First-principles data

wurtzite AlN [P63mc], vacancy of Al next to a vacancy of N, charge +1, spin 1/2, about C1 symmetry, nucleus: Al with 4 N at 1.88 to 1.90 Å, 4.62 Å from the atom with the most spin by DD-PBE0 on HSE06 geometries (remark: the isotropic part lacks core polarization) => ²⁷Al isotropic hyperfine coupling constant 5.41 MHz, ²⁷Al anisotropic hyperfine constant b (A∥ = a + 2b) 1.03 MHz
α-Al2O3, N_{O}–N_{O}, charge -1, spin 1/2, about C1 symmetry, nucleus: Al with 5 O at 1.87 to 2.01 Å and 1 N at 1.98 Å, 1.98 Å from the atom with the most spin by r2SCAN on HSE06 geometries (remark: the isotropic part lacks core polarization) => ²⁷Al isotropic hyperfine coupling constant 3.00 MHz, ²⁷Al anisotropic hyperfine constant b (A∥ = a + 2b) 2.35 MHz